First-principles data

A (101) thin film of Hf$_3$Ru$_2$Pd (around 12 Å thick, {310} surface in the parent cubic setting, substitutional Fe on the outermost Ru sites) was studied in GGA-PBEsol, where its mean distance to the nearest neighbour equals 2.664 Å, its height between the outermost atoms equals 10.69 Å and its distance from a replaced site to the nearest atom of the rest of the film equals 2.466 Å.
Within HSE, a (001) slab of Co$_2$Ni (I4$_1$/amd, No. 141) (10.3 Å thick film) is found to have a net magnetic moment of 1.54 μB per atom.
Cs$_2$PdS$_2$ (Cmc2$_1$, No. 36) was studied in GGA-PBEsol, where its calculated widest gap near the Fermi level equals 1.028 eV and its calculated gap between filled and empty levels equals 1.028 eV.
Within HSE, substitutional Al on the Pt site (AlPt) in L12-ordered CrPt$_3$ (1 out of 24) (remark: doubtful) is found to have a net spin moment of the cell of 25.79 μB.
Within PBEsol+DMFT, Y$_4$NiPd$_3$As$_4$ (Pm, No. 6) is found to have a largest lasting moment of a d shell in the paramagnet of 0.030 μB, a largest instantaneous moment of a d shell of 0.969 μB and a mass enhancement of the quasiparticles of 1.073.
Within r²SCAN, a (010) thin film of Ba$_3$Au$_4$ (roughly 12 Å in thickness, outermost Au sites occupied by Ag) is found to have a work function of 2.62 eV.
A (11$\bar{2}$0) slab of KLiTlSb (R3m, No. 160) (7.1 Å thick film) was studied in HSE12, where its electron affinity equals 3.02 eV.
Substitutional Sb on the S site (SbS) in ordered Mg$_{0.5}$Zn$_{0.5}$S (P$\bar{4}$m2, No. 115) (1 out of 16) was studied in MS0, where its net spin moment of the cell equals 0.998 μB and its largest spin moment on one atom equals 0.281 μB.
A (110) thin film of LaYRuCu (thickness ≈ 7 Å) was studied in WC, where its work function equals 3.23 eV.
Within HISS, a (11$\bar{2}$0) slab of MgTiN$_2$ (R$\bar{3}$m, No. 166) (10.5 Å thick film) is found to have a calculated smallest direct gap of 2.135 eV.
Within HSE, substitutional Re on the Nb site (ReNb) in LiNbO$_3$ (Pm, No. 6) (1 out of 6) is found to have a calculated widest gap near the Fermi level of 2.034 eV and a calculated gap between filled and empty levels of 1.527 eV. Experimentally, undoped LiNbO3 (trigonal, R3c) has a band gap of 4.0 eV.
A (110) slab of ordered MgSe$_{0.5}$Te$_{0.5}$ (I$\bar{4}$2d, No. 122) (8.8 Å thick film) was studied in optB86b-vdW, where its ionization potential equals 6.01 eV.
A (100) slab of Pd$_2$Ni (I4/mmm, No. 139) (6.8 Å thick film) was studied in MEAM (force field), where its surface energy equals 1.74 J/m².
Within HSE, a neutral vacant Cr site (VCr) in NbWCr$_2$ (P4/mmm, No. 123) (32-atom supercell, elemental reference states) (remark: doubtful: it includes the strain energy of another functional's geometry) is found to have a formation energy of 1.96 eV.
Within LDA, Rh$_3$Sn (Pm$\bar{3}$m, No. 221) is found to have a density of states within about 0.4 eV of the Fermi level of 1.139 states/eV per atom.
The (001) surface of Ba2ScO4 (I4/mmm) (6.6 Å film) was studied in LDA, where its density of states within about 0.2 eV of the Fermi level equals 1.309 states/eV per atom.
Within r2SCAN+D3(BJ), a (001) slab of CsO$_4$Br (I4$_1$/amd, No. 141) (11.1 Å thick film) is found to have an ionization potential of 7.66 eV.
Within LDA, the (110) surface of Sc3RhNi2 (P4/mmm) (8.9 Å film) is found to have a density of states within about 0.2 eV of the Fermi level of 0.603 states/eV per atom.
Within MS-PBEl, Co$_8$Fe$_4$SiGe$_3$ (Pm$\bar{3}$m, No. 221) is found to have a net magnetic moment of 1.45 μB per atom.
A (001) slab of Ti$_2$IrRh (Cmcm, No. 63) (6.4 Å thick film) was studied in GGA-PBEsol, where its density of states within about 0.2 eV of the Fermi level equals 0.967 states/eV per atom.
Ca2Nb2SnGe (Cmcm) was studied in SCAN, where its density of states within about 0.4 eV of the Fermi level equals 0.587 states/eV per atom.
Within rSCAN, a neutral Sc-on-La antisite in LaScO3 (P-6m2) (45-atom cell, from the pure elements) (remark: doubtful: it includes the strain energy of another functional's geometry) is found to have a formation energy of -0.18 eV.
Within HSE, an Ir substitutional (IrTi) in alpha-Ti (P6$_3$/mmc, No. 194) (1 out of 36) is found to have a density of states within about 0.4 eV of the Fermi level of 0.746 states/eV per atom.
A (100) thin film of V$_2$MoAu (~9 Å thick, indexed on the ordered crystal's axes) was studied in GGA-PBEsol, where its calculated band gap equals 0.00 eV.